Crystal & Space group & System & Method & Work function [eV] & measured \\
\hline
(110)-oriented BPbY$_{3}$ surface & Pm$\bar{3}$m & - & r2SCAN meta-GGA & 2.39 & - \\
(100)-oriented Rh$_{3}$Te$_{2}$ surface & Cmcm & - & r2SCAN meta-GGA & 4.73 & - \\
hcp Ag & P63/mmc & (20-21) surface & r2SCAN meta-GGA & 4.27 & Ag (Fm-3m): work function 4.7 eV (photoelectric) \\
(10$\bar{1}$0)-oriented Ba$_{3}$S$_{3}$ScTe$_{2}$ surface & P6$_{3}$/mcm & - & r²SCAN+rVV10 & 1.99 & - \\
(110)-oriented BaNiSn$_{2}$ surface & Cmcm & spin polarization neglected & r2SCAN meta-GGA & 2.68 & - \\
(211)-oriented B2 RuV surface & Pm$\bar{3}$m & - & r²SCAN+rVV10 & 4.25 & - \\
(101)-oriented B$_{2}$LaRu surface & Pnma & - & GGA-PBE & 2.08 & - \\
(001)-oriented Al$_{2}$Ge$_{2}$La$_{3}$ surface & Immm & - & GGA-PBE & 2.30 & - \\
(100)-oriented LaNiSi$_{2}$ surface & Cmcm & spin polarization neglected & r2SCAN meta-GGA & 3.77 & - \\
(101)-oriented Er$_{5}$Pt$_{3}$ surface & I4/mcm & - & r2SCAN meta-GGA & 3.41 & - \\
(001)-oriented As$_{3}$CsRu$_{4}$ surface & P4/mmm & - & r²SCAN+rVV10 & 1.37 & - \\
CaPtZn & Pnma & (210) surface & r2SCAN meta-GGA & 3.29 & - \\